Computed values

Compound & Symmetry & System & Method & Remark & Principal ¹¹⁹Sn hyperfine value (smallest in size) [MHz] & Principal ¹¹⁹Sn hyperfine value (middle in size) [MHz] & Principal ¹¹⁹Sn hyperfine value (largest in size) [MHz] \\
\hline
rutile SnO2 & P42/mnm & Ta on Sn's site next to a vacancy of Sn, charge -2, spin 1/2, about C1 symmetry, nucleus: Sn with 6 O at 1.93 to 2.12 Å, 2.1 Å from the atom with the most spin & HSE06 & the isotropic part lacks core polarization & 146 & 147 & 165 \\